Simulation summary

Task: estimate the binary-encounter-Bethe (BEB) theory on Hartree-Fock orbitals with an ωB97M-V threshold result for gaseous Ga(NHMe)3 (name: tris(methylamido)gallium) (remark: not checked against measurements).
Answer: peak total electron-impact ionisation cross-section 18.6 Å² and electron energy at the peak of the ionisation cross section 77 eV

Q: What does DFT-r2SCAN give for a threefold-coordinated As with a dangling bond (bonded to one Al, one Ga and one In) near the interface of Al2O3 on As-terminated (001) In0.5Ga0.5As (1.0 Å into the In0.5Ga0.5As from interface 2, the lower As-terminated (001) face of In0.5Ga0.5As against Al2O3, total charge 0, reaction: As-H + H2O → As-OH + H2) (remark: one path at one site in one model; an end point may not be fully relaxed; the end is hardly a minimum; not checked against measurements)?
A: The final-state energy minus the summed energies of the separate neutral passivated site and gas-phase H2O molecule is 0.92 eV.

Q: What does PBEsol on r²SCAN+rVV10 geometries give for a vacuum-separated HfO2 (001) slab containing 8 cation planes and constructed from the tetragonal structure (space group P42/nmc) (indexed on a 3.6 × 3.6 × 5.2 Å cell, in-plane lattice relaxed, with areas as cut, bare) (remark: not checked against measurements)?
A: The E_rel of the parent crystal (reference: bulk monoclinic P21/c) is 134.8 meV per cation.

Q: What does rev-vdW-DF2 on r²SCAN+rVV10 geometries give for one HF molecule on free-standing monolayer h-BN with a triangular nine-atom hole (six B and three N) whose 9 rim atoms each carry one H (remark: r2SCAN+rVV10 missed its lab check on the few such cases measured; a lower path may be missing; partly strain, at r2SCAN+rVV10's lattice constant)?
A: The barrier to pass through the sheet from its deepest physisorption well is 0.38 eV and the energy barrier from the in-pore well to the highest point of the permeation path is 0.38 eV.

Q: What does ωB97M-V/SMD//B3LYP-D4 with 12 explicit outer waters and a learned potential's vibrations give for the aqueous conversion of [BiF5]²⁻ (square pyramidal, singlet) to [BiF5(H2O)2]²⁻ (pentagonal bipyramidal, singlet) (balanced by liquid water) (remark: not checked against measurements; unsure by about 10 kJ/mol)?
A: The ΔG°(25 °C) is 22.0 kJ/mol.

Q: What does DFT-HSE06 give for wurtzite Al0.75Sc0.25N:Ti with 12.5% cation-site substitution and 4.17% of cation sites vacant for charge compensation (stress-free, one quasi-random Al28Sc12Ti6N48 cell) (remark: the same calculation in r2SCAN+rVV10 missed its lab check)?
A: The high-frequency relative permittivity ε∞ perpendicular to c is 5.08 and the ε∞ (E ∥ c) is 5.39.

Task: estimate the DD-PBE0 result for the molecular O2 interstitial defect in amorphous InZnO (In/Zn = 1/1) (at a site beside a void where it rests at charge 0 as a triplet O2 molecule, with O bonded to no metal, and O bonded to no metal) (remark: a learned potential made the glass; not checked against measurements, and a related check on crystals missed; one site in one model).
Answer: U_eff -0.23 eV

Q: What does scalar-relativistic LDA give for an isolated pair of neutral Cu and Sb atoms (lowest electronic state found, relative to the separate atoms) (remark: not checked against measurements)?
A: The interatomic potential at 0.3 Å is 9096.9 eV, the interatomic potential at 0.35 Å is 6102.4 eV, the interatomic potential at 0.4 Å is 4275.8 eV, the interatomic potential at 0.45 Å is 3056.4 eV, the interatomic potential at 0.5 Å is 2173.7 eV and the interatomic potential at 0.6 Å is 1164.3 eV.

Q: What does PBEsol on HSE06 geometries give for C on Al's site next to a vacancy of Al in alpha-Al2O3 in R-3c (charge 0, spin 1, about C1 symmetry, nucleus: O with 4 Al at 1.86 to 2.04 Å, 6.26 Å from the atom with the most spin) (remark: the ground state is unsure)?
A: The isotropic hyperfine interaction with the oxygen-17 nucleus is -8.07 MHz, the ¹⁷O anisotropic HFCC A_aniso (A∥ = A_iso + 2A_aniso) is -10.4 MHz, the electric quadrupole interaction constant eQV_zz/h of O-17 is 2.89 MHz and the net spin within the atom's Voronoi cell is 0.126 electrons.

Q: What does LAK + Boltzmann transport give for Al-terminated Ru2Al3(101) surface, Os2Al3 structure type, atomically flat and clean (cut with its top layer 0.60 Å above the next (Ru) layer, primitive surface cell) (remark: the same calculation in r2SCAN missed its lab check on pure metals)?
A: The drift-momentum loss fraction 1 − p on electron scattering (specular = 0) is 0.911, the thickness-normalized surface resistivity contribution, Δρ·t per surface, thick film, current-direction average is 41.29 μΩ cm nm, the Δρ·d per surface, thick-film limit, I ∥ [010] is 4.93 μΩ cm nm, the Δρ·d per surface, thick-film limit, I ∥ [10-1] is 77.76 μΩ cm nm, the pre-relaxation diffuseness 1 - p of electron scattering (0 if perfectly specular) is 0.874 and the excess resistivity × film thickness per surface, thick-film limit, assuming completely diffuse surface scattering is 45.31 μΩ cm nm.

Task: estimate the RPBE on rescaled r²SCAN geometries result for a free-standing [001] nanowire (d = 0.95 nm) of titanium monoaluminide in P4/mmm (indices of the four-atom cell, 18 atoms per repeat, as Al9Ti9) (remark: another spin state competes).
Answer: density of states at the Fermi level 0.809 states/(eV atom)

Task: estimate the r²SCAN-D4//ωB97X-D3(BJ) result for gaseous Rh(EtCp)(CO) (name: carbonyl(ethylcyclopentadienyl)rhodium) (remark: a ground state's spin is unsure).
Answer: electronic energy difference (triplet minus singlet) 0.02 eV